DD-r2SCAN run on sinoite (disilicon dinitride oxide), bismuth on the silicon site, lowest-energy structure taken separately for each charge (remark: not checked against measurements) finished: minimum principal component of the elastic dipole tensor, charge state +1, Fermi level at the valence band maximum (positive for expansion) = 5.9 eV, middle eigenvalue of the elastic dipole tensor, charge state +1, EF at the valence band maximum (positive for lattice expansion) = 8.0 eV, elastic dipole tensor, max. principal value (q = +1, EF at VBM, > 0 for expansion) = 11.2 eV
r2SCAN+rVV10 run on a-Si3N4 with 4.3 NH2/nm² and 4.3 NH/nm², Si atom (in a molecule with no bond to the surface; bonded to N and 3 C; one of 2 alike) of intact adsorbed SiMe3(NHSiMe3), 0.86 nm⁻² coverage (remark: one small patch, and a learned potential made the glass; the surface is metastable, as it has a lower form) finished: Si–N bond length = 1.74 Å, length of the shortest silicon–carbon bond = 1.86 Å, Si-C bond length (max) = 1.88 Å, height along the surface normal, measured from the adsorbate-free slab's topmost heavy atom = 1.5 Å
transition-state theory on HSE06//r2SCAN+rVV10 with r2SCAN+rVV10's prefactor run on one adsorbed Hf atom on the bare (100) surface of MgO (remark: the same calculation in r2SCAN+rVV10 missed its lab check on barriers; assumes that the spin changes freely along the path) finished: rate constant k_hop(25 °C) per path, easiest direction = 0.30 s⁻¹, rate constant k_hop(100 °C) per path, easiest direction = 110 s⁻¹, rate constant k_hop(250 °C) per path, easiest direction = 89000 s⁻¹, rate constant k_hop(400 °C) per path, easiest direction = 3.7e+06 s⁻¹
HSE06 run on monoclinic HfO2 (P21/c), Sc on Hf's site next to a vacancy of O, charge 0, spin 1/2, on the O site with 3 Hf at a mean 2.08 Å, about C1 symmetry, nucleus: Hf with 6 O at 2.03 to 2.22 Å, with the most spin (remark: hardly checked against measurements for such a metal; the orbital term is left out, and may be large; the isotropic part lacks core polarization) finished: smallest-magnitude principal value of the ¹⁷⁷Hf hyperfine tensor = 159 MHz, intermediate-magnitude principal value of the ¹⁷⁷Hf hyperfine tensor = 164 MHz, hafnium-177 hyperfine interaction tensor eigenvalue farthest from zero = 202 MHz